When the 119Sn Mössbauer parameters of In<sub>2</sub>Ga<sub>2</sub>Sn (P4/mbm, tetragonal) is calculated with DFT-r2SCAN, the Sn Mössbauer shift δ (w.r.t. CaSnO<sub>3</sub> or SnO<sub>2</sub>) is 2.75 mm/s, the quadrupole splitting ΔE<sub>Q</sub> of Sn is -0.28 mm/s, the main component V<sub>zz</sub> of the EFG tensor at Sn is 3.39 ×10²¹ V/m² and the electric field gradient asymmetry η at the tin nucleus is 0.00.

When the 119Sn Mössbauer spectrum of KSn2MoF8 (P-1) is calculated with DFT-r2SCAN, the Sn Mössbauer shift δ (w.r.t. CaSnO<sub>3</sub> or SnO<sub>2</sub>) is 3.51 mm/s, the quadrupole splitting ΔE<sub>Q</sub> of Sn is 1.76 mm/s, the main component V<sub>zz</sub> of the EFG tensor at Sn is -21.1 ×10²¹ V/m² and the electric field gradient asymmetry η at the tin nucleus is 0.18.

We ran r²SCAN+rVV10 on the 119Sn Mössbauer spectrum of Ca3PdSn3Bi2 (P-62m) and found that its Sn Mössbauer shift δ (w.r.t. CaSnO<sub>3</sub> or SnO<sub>2</sub>) is 2.35 mm/s, its quadrupole splitting ΔE<sub>Q</sub> of Sn is 1.25 mm/s, its main component V<sub>zz</sub> of the EFG tensor at Sn is -14.5 ×10²¹ V/m² and its electric field gradient asymmetry η at the tin nucleus is 0.47.

We ran DFT-r2SCAN on the 119Sn Mössbauer parameters of Ga<sub>3</sub>Sn<sub>2</sub> (R-3m, rhombohedral) and found that its Sn Mössbauer shift δ (w.r.t. CaSnO<sub>3</sub> or SnO<sub>2</sub>) is 2.54 mm/s, its quadrupole splitting ΔE<sub>Q</sub> of Sn is 0.26 mm/s, its main component V<sub>zz</sub> of the EFG tensor at Sn is -3.10 ×10²¹ V/m² and its electric field gradient asymmetry η at the tin nucleus is 0.00.

When the 119Sn Mössbauer parameters of NiPd<sub>6</sub>Sn (P4/mmm, tetragonal) is calculated with DFT-r2SCAN, the Sn Mössbauer shift δ (w.r.t. CaSnO<sub>3</sub> or SnO<sub>2</sub>) is 1.56 mm/s, the quadrupole splitting ΔE<sub>Q</sub> of Sn is -0.20 mm/s, the main component V<sub>zz</sub> of the EFG tensor at Sn is 2.37 ×10²¹ V/m² and the electric field gradient asymmetry η at the tin nucleus is 0.39.

When the 119Sn Mössbauer parameters of Y<sub>3</sub>RhIr<sub>2</sub>InSn<sub>2</sub> (Amm2, orthorhombic) is calculated with DFT-r2SCAN, the Sn Mössbauer shift δ (w.r.t. CaSnO<sub>3</sub> or SnO<sub>2</sub>) is 1.67 mm/s, the quadrupole splitting ΔE<sub>Q</sub> of Sn is 0.26 mm/s, the main component V<sub>zz</sub> of the EFG tensor at Sn is -2.78 ×10²¹ V/m² and the electric field gradient asymmetry η at the tin nucleus is 0.83.

When the 119Sn Mössbauer parameters of SrZnSnSe<sub>4</sub> (Ama2, orthorhombic) is calculated with r²SCAN+rVV10, the Sn Mössbauer shift δ (w.r.t. CaSnO<sub>3</sub> or SnO<sub>2</sub>) is 1.60 mm/s, the quadrupole splitting ΔE<sub>Q</sub> of Sn is 0.50 mm/s, the main component V<sub>zz</sub> of the EFG tensor at Sn is -5.98 ×10²¹ V/m² and the electric field gradient asymmetry η at the tin nucleus is 0.24.

We ran DFT-r2SCAN on the 119Sn Mössbauer parameters of Au<sub>2</sub>PdSn (F-43m, cubic) and found that its Sn Mössbauer shift δ (w.r.t. CaSnO<sub>3</sub> or SnO<sub>2</sub>) is 2.06 mm/s and its quadrupole splitting ΔE<sub>Q</sub> of Sn is 0.00 mm/s.

When the 119Sn Mössbauer parameters of MgSnSb (P2<sub>1</sub>/m, monoclinic) is calculated with r²SCAN+rVV10, the Sn Mössbauer shift δ (w.r.t. CaSnO<sub>3</sub> or SnO<sub>2</sub>) is 2.38 mm/s, the quadrupole splitting ΔE<sub>Q</sub> of Sn is 0.18 mm/s, the main component V<sub>zz</sub> of the EFG tensor at Sn is -2.05 ×10²¹ V/m² and the electric field gradient asymmetry η at the tin nucleus is 0.52.

We ran DFT-r2SCAN on the 119Sn Mössbauer parameters of Hf<sub>6</sub>IrSn<sub>2</sub> (P-62m, hexagonal) and found that its Sn Mössbauer shift δ (w.r.t. CaSnO<sub>3</sub> or SnO<sub>2</sub>) is 1.65 mm/s, its quadrupole splitting ΔE<sub>Q</sub> of Sn is -1.27 mm/s, its main component V<sub>zz</sub> of the EFG tensor at Sn is 15.3 ×10²¹ V/m² and its electric field gradient asymmetry η at the tin nucleus is 0.00.

When the 119Sn Mössbauer spectrum of TiNbZnSn (Pmmm) is calculated with DFT-r2SCAN, the Sn Mössbauer shift δ (w.r.t. CaSnO<sub>3</sub> or SnO<sub>2</sub>) is 1.52 mm/s, the quadrupole splitting ΔE<sub>Q</sub> of Sn is 1.15 mm/s, the main component V<sub>zz</sub> of the EFG tensor at Sn is -13.8 ×10²¹ V/m² and the electric field gradient asymmetry η at the tin nucleus is 0.15.

We ran DFT-r2SCAN on the 119Sn Mössbauer parameters of K<sub>3</sub>SnF<sub>9</sub> (C2/c, monoclinic) and found that its Sn Mössbauer shift δ (w.r.t. CaSnO<sub>3</sub> or SnO<sub>2</sub>) is -0.26 mm/s, its quadrupole splitting ΔE<sub>Q</sub> of Sn is -0.27 mm/s, its main component V<sub>zz</sub> of the EFG tensor at Sn is 3.10 ×10²¹ V/m² and its electric field gradient asymmetry η at the tin nucleus is 0.56.

When the 119Sn Mössbauer parameters of ZnIn<sub>2</sub>GaSn<sub>2</sub> (Ibam, orthorhombic) is calculated with DFT-r2SCAN, the Sn Mössbauer shift δ (w.r.t. CaSnO<sub>3</sub> or SnO<sub>2</sub>) is 2.33 mm/s, the quadrupole splitting ΔE<sub>Q</sub> of Sn is -0.31 mm/s, the main component V<sub>zz</sub> of the EFG tensor at Sn is 3.33 ×10²¹ V/m² and the electric field gradient asymmetry η at the tin nucleus is 0.83.

We ran DFT-r2SCAN on the 119Sn Mössbauer parameters of Ir<sub>2</sub>SnSi (Pmmn, orthorhombic) and found that its Sn Mössbauer shift δ (w.r.t. CaSnO<sub>3</sub> or SnO<sub>2</sub>) is 1.61 mm/s, its quadrupole splitting ΔE<sub>Q</sub> of Sn is -0.79 mm/s, its main component V<sub>zz</sub> of the EFG tensor at Sn is 8.33 ×10²¹ V/m² and its electric field gradient asymmetry η at the tin nucleus is 0.96.

We ran r²SCAN+rVV10 on the 119Sn Mössbauer parameters of La<sub>6</sub>SnS<sub>4</sub> (Cmcm, orthorhombic) and found that its Sn Mössbauer shift δ (w.r.t. CaSnO<sub>3</sub> or SnO<sub>2</sub>) is 1.90 mm/s, its quadrupole splitting ΔE<sub>Q</sub> of Sn is 0.85 mm/s, its main component V<sub>zz</sub> of the EFG tensor at Sn is -10.2 ×10²¹ V/m² and its electric field gradient asymmetry η at the tin nucleus is 0.04.

When the 119Sn Mössbauer parameters of Rh<sub>4</sub>Zn<sub>3</sub>Sn (R-3m, rhombohedral) is calculated with DFT-r2SCAN, the Sn Mössbauer shift δ (w.r.t. CaSnO<sub>3</sub> or SnO<sub>2</sub>) is 1.28 mm/s, the quadrupole splitting ΔE<sub>Q</sub> of Sn is -0.01 mm/s, the main component V<sub>zz</sub> of the EFG tensor at Sn is 0.104 ×10²¹ V/m² and the electric field gradient asymmetry η at the tin nucleus is 0.00.